Simulation summary

Q: What does SevenNet-l3i5 (machine-learned potential) give for CdIn2O4 (cadmium indate) in P-42m (remark: without LO-TO splitting)?
A: The ω_max(Γ) is 579 1/cm.